## Ca₂AgZn [Amm2]
DFT (r2SCAN) results
unscreened plasma frequency: 4.74 eV
root-mean-square Fermi velocity: 6.03 ×10⁵ m/s
ρ_0 × λ: 14.6 ×10⁻¹⁶ Ω m²
minimum plasma frequency: 3.94 eV
largest principal plasma frequency: 5.58 eV
product of resistivity and electron mean free path along the most favourable axis: 11.1 ×10⁻¹⁶ Ω m²

## Sr₆PdAu₃ [P2₁/m]
DFT (r2SCAN) results
unscreened plasma frequency: 2.15 eV
root-mean-square Fermi velocity: 3.03 ×10⁵ m/s
ρ_0 × λ: 35.0 ×10⁻¹⁶ Ω m²
minimum plasma frequency: 2.07 eV
largest principal plasma frequency: 2.27 eV
product of resistivity and electron mean free path along the most favourable axis: 32.1 ×10⁻¹⁶ Ω m²

## Pd3Se2 [C2/c]
DFT (r2SCAN) results
unscreened plasma frequency: 3.59 eV
root-mean-square Fermi velocity: 3.47 ×10⁵ m/s
ρ_0 × λ: 14.9 ×10⁻¹⁶ Ω m²
minimum plasma frequency: 3.31 eV
largest principal plasma frequency: 3.82 eV
product of resistivity and electron mean free path along the most favourable axis: 13.6 ×10⁻¹⁶ Ω m²

## orthorhombic MoB
DFT (r2SCAN) results
unscreened plasma frequency: 6.87 eV
root-mean-square Fermi velocity: 6.62 ×10⁵ m/s
ρ_0 × λ: 7.29 ×10⁻¹⁶ Ω m²
minimum plasma frequency: 6.10 eV
largest principal plasma frequency: 7.66 eV
product of resistivity and electron mean free path along the most favourable axis: 5.70 ×10⁻¹⁶ Ω m²

## La₂Ag₃ZnGa₄ [P4̄m2]
DFT (r2SCAN) results
unscreened plasma frequency: 4.84 eV
root-mean-square Fermi velocity: 6.41 ×10⁵ m/s
ρ_0 × λ: 14.1 ×10⁻¹⁶ Ω m²
minimum plasma frequency: 4.05 eV
largest principal plasma frequency: 5.18 eV
product of resistivity and electron mean free path along the most favourable axis: 12.3 ×10⁻¹⁶ Ω m²

## Ti₃Zn₂Sn [Cmmm]
DFT (r2SCAN) results
unscreened plasma frequency: 3.16 eV
root-mean-square Fermi velocity: 5.20 ×10⁵ m/s
ρ_0 × λ: 26.7 ×10⁻¹⁶ Ω m²
minimum plasma frequency: 2.36 eV
largest principal plasma frequency: 3.66 eV
product of resistivity and electron mean free path along the most favourable axis: 20.0 ×10⁻¹⁶ Ω m²

## Y₂RuSi₂ [P4/mbm]
DFT (r2SCAN) results
unscreened plasma frequency: 3.20 eV
root-mean-square Fermi velocity: 4.16 ×10⁵ m/s
ρ_0 × λ: 20.9 ×10⁻¹⁶ Ω m²
minimum plasma frequency: 2.51 eV
largest principal plasma frequency: 4.26 eV
product of resistivity and electron mean free path along the most favourable axis: 13.0 ×10⁻¹⁶ Ω m²

## Ta₂VMo [P4/mmm]
DFT (r2SCAN) results
unscreened plasma frequency: 4.81 eV
root-mean-square Fermi velocity: 3.82 ×10⁵ m/s
ρ_0 × λ: 9.17 ×10⁻¹⁶ Ω m²
minimum plasma frequency: 4.39 eV
largest principal plasma frequency: 5.01 eV
product of resistivity and electron mean free path along the most favourable axis: 8.38 ×10⁻¹⁶ Ω m²

## YB₂C [P4₂/mbc]
DFT (r2SCAN) results
unscreened plasma frequency: 2.09 eV
root-mean-square Fermi velocity: 3.82 ×10⁵ m/s
ρ_0 × λ: 46.3 ×10⁻¹⁶ Ω m²
minimum plasma frequency: 1.72 eV
largest principal plasma frequency: 2.67 eV
product of resistivity and electron mean free path along the most favourable axis: 29.6 ×10⁻¹⁶ Ω m²

## Sc₂Mg₈Ag [P4/mmm]
DFT (r2SCAN) results
unscreened plasma frequency: 4.03 eV
root-mean-square Fermi velocity: 5.30 ×10⁵ m/s
ρ_0 × λ: 17.0 ×10⁻¹⁶ Ω m²
minimum plasma frequency: 3.68 eV
largest principal plasma frequency: 4.19 eV
product of resistivity and electron mean free path along the most favourable axis: 15.5 ×10⁻¹⁶ Ω m²

## Sr2CuGa3Sn4 [P-4m2]
DFT (r2SCAN) results
unscreened plasma frequency: 5.04 eV
root-mean-square Fermi velocity: 9.63 ×10⁵ m/s
ρ_0 × λ: 20.5 ×10⁻¹⁶ Ω m²
minimum plasma frequency: 1.73 eV
largest principal plasma frequency: 6.05 eV
product of resistivity and electron mean free path along the most favourable axis: 14.7 ×10⁻¹⁶ Ω m²

## ordered La₃Mg₁.₅Zn₀.₅ [P2₁/m]
DFT (r2SCAN) results
unscreened plasma frequency: 1.57 eV
root-mean-square Fermi velocity: 1.74 ×10⁵ m/s
ρ_0 × λ: 37.9 ×10⁻¹⁶ Ω m²
minimum plasma frequency: 1.34 eV
largest principal plasma frequency: 1.88 eV
product of resistivity and electron mean free path along the most favourable axis: 27.7 ×10⁻¹⁶ Ω m²